Calculated properties

[HLE17] SrZrTeO6 [No. 149], at a pressure of 3 GPa (remark: doubtful): hole mass (harmonic mean over directions) = 6.055 m_e
[HSE12] Cu4Si [I4/m] (remark: without LO-TO splitting): highest zone-center phonon = 262 cm⁻¹
[MACE-MPA-0 (machine-learned potential)] intermetallic Sr2LiAl7 [No. 115] (remark: without LO-TO splitting): highest zone-center phonon = 346 cm⁻¹
[DFT-LDA] intermetallic IrNi5 [No. 189], -1.5% isotropic strain within the (0001) plane: magnetic moment = 0.51 μB per atom